Calculated properties

| Formula | Symmetry | System | Theory | Remark | Result |
|---|---|---|---|---|---|
| NaCN4H3O | Pmma | sheet, 1 layer | rev-vdW-DF2 | doubtful | harmonic mean of the directional hole effective masses 1.990 m_0 |
| La4Al3GaO12 | P-1 | - | hybrid DFT (HSE06) | doubtful | harmonic mean of the directional hole effective masses 1.511 m_0 |
| RbK2I3 | Immm | - | r2SCAN+rVV10+SOC | - | harmonic mean of the directional hole effective masses 1.043 m_0 |
| Ba6Au3Sb2As | Immm | - | DFT (PBEsol) | doubtful | harmonic mean of the directional hole effective masses 0.421 m_0 |
| α-ZrI2 | - | 2D sheet, 1 layer | rVV10 | - | harmonic mean of the directional hole effective masses 1.059 m_0 |
| Rb2ZrCl4Br2 | C2/m | - | HSEsol | doubtful | harmonic mean of the directional hole effective masses 2.795 m_0 |
| CsBr2F | P4/mmm | - | HISS | doubtful | harmonic mean of the directional hole effective masses 2.052 m_0 |
| Pt2S3Se | C2/m | 2D sheet, 2 layers | rev-vdW-DF2 | - | harmonic mean of the directional hole effective masses 0.835 m_0 |
| Mg2Zn3S4Se | I-4m2 | - | optPBE-vdW | doubtful | harmonic mean of the directional hole effective masses 0.486 m_0 |
| SnZnSe2 | P63mc | - | DFT (r2SCAN) | - | harmonic mean of the directional hole effective masses 0.406 m_0 |
| MgBrAt | C2/m | 2D sheet, 2 layers | LDA (VWN) | doubtful | harmonic mean of the directional hole effective masses 0.408 m_0 |
| Ag2ZnTiSe4 | C2 | - | DFT (PBEsol) | doubtful | harmonic mean of the directional hole effective masses 0.841 m_0 |
| ThZrTiO6 | Cm | - | SG4 | - | harmonic mean of the directional hole effective masses 1.509 m_0; ΔH_mix relative to ThTi2O6 (C2/m) and ThZr2O6 (C2/m) 11.65 meV per atom |
| hexagonal La2O3 | - | - | DFT (r2SCAN) | doubtful | harmonic mean of the directional hole effective masses 1.968 m_0 |
| Zn2Cd3STe4 | P1 | - | DFT (r2SCAN) | - | harmonic mean of the directional hole effective masses 0.242 m_0 |
| Hf2S3Se | Pm | - | DFT (LDA) | - | harmonic mean of the directional hole effective masses 0.301 m_0 |
| SrCaSe2S2 | Pnc2 | - | GLLB-SC | - | harmonic mean of the directional hole effective masses 0.545 m_0 |
| MnPt3O8 | R-3m | - | optB88-vdW | not the ground state | harmonic mean of the directional hole effective masses 6.768 m_0; maximum atom-resolved spin moment 2.739 μ_B |
| LiScI4 | C2/m | 2D sheet, 1 layer | DFT (LDA) | doubtful | harmonic mean of the directional hole effective masses 0.513 m_0 |
| Cs5CuAs2 | R-3m | - | r2SCAN+D3(BJ)-ATM | - | harmonic mean of the directional hole effective masses 0.883 m_0 |
| Ba2SrCaS4 | Cmmm | - | DFT (r2SCAN) | doubtful | harmonic mean of the directional hole effective masses 0.580 m_0 |
| HgZn2Te3 | Cc | - | r2SCAN+SOC | - | harmonic mean of the directional hole effective masses 0.131 m_0 |
| InGeTe3 | P-31m | sheet, 1 layer | DFT (LDA) | doubtful | harmonic mean of the directional hole effective masses 0.231 m_0 |
| BaO3 | Aea2 | - | DFT (r2SCAN) | - | harmonic mean of the directional hole effective masses 2.426 m_0 |